Calculated properties

Compound	Space group	System	Method	Remark	Result
monoclinic ZrO2	P21/c	Ti on Zr's site next to a vacancy of O, charge 0, spin 1, on the O site with 3 Zr at a mean 2.09 Å, about C1 symmetry, nucleus: O with 2 Zr at 2.03 to 2.09 Å and 1 Ti at 2.04 Å, 2.04 Å from the atom with the most spin	r2SCAN on HSE06 geometries	in a test radical the isotropic part was over 25% off the all-electron value	¹⁷O isotropic hyperfine coupling constant 1.82 MHz; ¹⁷O anisotropic HFCC A_aniso (A∥ = A_iso + 2A_aniso) -1.60 MHz
alpha-Al2O3	No. 167	Pd atom occupying an Al lattice site (Pd_{Al}), charge 0, spin 1/2, about C1 symmetry, nucleus: O with 3 Al at 1.87 to 2.02 Å and 1 Pd at 2.01 Å, 2.01 Å from the atom with the most spin, mean of 3 alike	PBEsol on HSE06 geometries	-	¹⁷O isotropic hyperfine coupling constant -16.6 MHz; ¹⁷O anisotropic HFCC A_aniso (A∥ = A_iso + 2A_aniso) -4.83 MHz; ¹⁷O quadrupole coupling constant -4.27 MHz; local spin population from Voronoi analysis 0.025 electrons